Computed values

Calculations on a (001) slab of tetragonal Co$_{2}$Cu$_{2}$Al (space group #139) (14.2-Å-thick slab) with DFT-HSE06 (remark: doubtful) yield a work function of 4.35 eV.
With optB88-vdW, we obtain for a (010) slab of orthorhombic GaAl$_{2}$As$_{3}$ (space group #31) (12.1-Å-thick slab) (remark: doubtful: it includes the strain energy of another functional's geometry) a surface energy of 0.88 J/m².
With DFT-PBEsol, we obtain for a (10-10) slab of hexagonal PbCdSe$_{2}$ (space group #186) (11.0-Å-thick slab) an electron affinity of 4.05 eV.
Calculations on a (10-10) slab of trigonal CoNi$_{2}$Ga$_{6}$ (space group #164) (10.4-Å-thick slab) with DFT-HSE06 yield a density of states within about 0.2 eV of the Fermi level of 0.386 states/eV per atom.
With DFT-r2SCAN, we obtain for a (101) slab of tetragonal Ir$_{8}$Pt (space group #139) (10.4-Å-thick slab) a surface energy of 3.00 J/m².
Calculations on a film with its surfaces parallel to the (010) planes of CaAgGe$_{2}$ (thickness ≈ 8 Å, indices referred to the ordered cell, Cu substituted for the outermost Ag) with DFT-PBEsol yield a density of states within about 0.2 eV of the Fermi level of 0.518 states/eV per atom.
Calculations on monoclinic Sb$_{2}$AsS$_{2}$ (space group #12) with rev-vdW-DF2 yield a formation energy of -0.26 eV per atom.
Calculations on a W dopant on a Ti site (WTi) in tetragonal TiCuAl$_{6}$ (space group #123) (substituted fraction x = 1/4) with MACE-MPA-0 (machine-learned potential) yield a substitution energy of 1.29 eV.
Calculations on a film with its surfaces parallel to the (010) planes of PdNi$_{2}$P (thickness ≈ 8 Å, indices referred to the ordered cell, Rh substituted for the outermost Pd) with DFT-r2SCAN yield a work function of 4.58 eV.
Calculations on orthorhombic Pb$_{2}$SnSSe$_{2}$ (space group #44) with DFT-r2SCAN (remark: doubtful: the gap is so narrow that the bands may be inverted) yield a hole mass (harmonic mean over directions) of 0.086 m_e.
Calculations on an Ag dopant on a Cu site (AgCu) in tetragonal La$_{3}$Cu$_{4}$Al$_{4}$ (space group #121) (substituted fraction x = 1/12) with DFT-r2SCAN yield a lattice constant a of 7.723 Å, a lattice constant c of 7.723 Å, a mean distance from the doped site to its 4 nearest neighbours of 2.641 Å and a change in volume per atom of 1.065 %.
With DFT-HSE06, we obtain for a P dopant on a Se site (PSe) in tetragonal Ti$_{5}$Se$_{4}$ (space group #87) (substituted fraction x = 1/12) a density of states within about 0.4 eV of the Fermi level of 0.556 states/eV per atom.
Calculations on a (11-20) slab of hexagonal SrRhAs (space group #194) (6.2-Å-thick slab) with r2SCAN+SOC yield a work function of 3.14 eV.
Calculations on ScAgAs2 (space group P4/nmm) with DFT-HSE06 yield a theoretical band gap of 0.00 eV.
With DFT-PBEsol, we obtain for a (100) slab of orthorhombic BaPt$_{3}$As (space group #63) (12.7-Å-thick slab) a surface energy of 1.01 J/m².
Calculations on a neutral vacancy on the Nb sublattice (VNb) (site 4 of 4) in trigonal Hf$_{2}$Nb$_{4}$CN$_{5}$ (space group #156) (48-atom supercell, elemental reference states) with MACE-MPA-0 (machine-learned potential) yield a formation energy of 2.22 eV.
Calculations on orthorhombic V$_{6}$CrRu$_{5}$ (space group #71) with DFT-r2SCAN yield a formation energy of -0.29 eV per atom.
With DFT-r2SCAN, we obtain for tetragonal Zr$_{2}$RuZn (space group #123) a volume of 17.9 Å³ per atom.
Calculations on a Lu dopant on an Au site (LuAu) (next to 10 Au and 2 Sn) in zeta′-Au$_{5}$Sn (substituted fraction x = 1/20) with WC yield a density of states within about 0.4 eV of the Fermi level of 0.315 states/eV per atom.
With TM, we obtain for tetragonal TiCoAl (space group #107) a density of states within about 0.4 eV of the Fermi level of 0.943 states/eV per atom.
Calculations on tetragonal Rh$_{4}$NiIn$_{5}$ (space group #123) with MACE-MPA-0 (machine-learned potential) (remark: without LO-TO splitting) yield a highest zone-center phonon of 175 cm⁻¹.
Calculations on a Cd dopant on a Zn site (CdZn) in tetragonal ZnSb$_{2}$ (space group #96) (substituted fraction x = 1/8) with r2SCAN+D4 yield a theoretical widest gap near the Fermi level of 0.867 eV and a theoretical gap between filled and empty levels of 0.867 eV.
Calculations on a Pt dopant on a Cu site (PtCu) in cubic YbPdCu$_{4}$ (space group #216) (substituted fraction x = 1/16) with MVS yield a density of states within about 0.4 eV of the Fermi level of 0.267 states/eV per atom.
With HISS, we obtain for a (110) slab of tetragonal Ti$_{2}$FePtSb$_{2}$ (space group #122) (8.5-Å-thick slab) an ionization energy of 4.81 eV.
With DFT-HSE06, we obtain for a neutral vanadium-on-Mn antisite defect in tetragonal TaVMn$_{2}$Ir$_{2}$Al$_{2}$ (space group #115) (32-atom supercell, elemental reference states) (remark: doubtful: it includes the strain energy of another functional's geometry) a formation energy of -1.28 eV.
Calculations on a neutral Zn-on-Pt antisite defect (ZnPt) in cubic PtZn$_{3}$ (space group #221) (Pt-rich limit, 32-atom supercell) with MACE-MPA-0 (machine-learned potential) yield a formation energy of 1.77 eV.
With DFT-PBEsol, we obtain for a (11-20) slab of rhombohedral Co$_{4}$Pd$_{2}$Ni (space group #160) (3.9-Å-thick slab) a density of states within about 0.2 eV of the Fermi level of 1.407 states/eV per atom, a spin polarisation near the Fermi level of -71.88 % and a largest spin moment on one atom of 2.061 μB.
With PET-OMAD-S (machine-learned potential), we obtain for a neutral V vacancy (next to 6 Ga and 6 V) in V5Ga3 (space group I-4m2) (32-atom cell, V-rich) a formation energy of 1.50 eV.
With DFT-HSE06, we obtain for a neutral Ti vacancy (site 1 of 5) in Ti12InSn3 (space group Pmmm) (32-atom cell, from the pure elements) (remark: doubtful: it includes the strain energy of another functional's geometry) a formation energy of 1.52 eV.
With r2SCAN+SOC, we obtain for a (110) slab of tetragonal PtAg (space group #129) (7.9-Å-thick slab) (remark: doubtful) a density of states within about 0.2 eV of the Fermi level of 0.617 states/eV per atom.
Calculations on rhombohedral H$_{3}$SeBr (space group #160) with DD-r2SCANH yield a theoretical band gap of 6.12 eV.
Calculations on a (11-20) slab of trigonal HfTiN (space group #156) (6.2-Å-thick slab) with HSEsol yield a density of states within about 0.2 eV of the Fermi level of 0.523 states/eV per atom.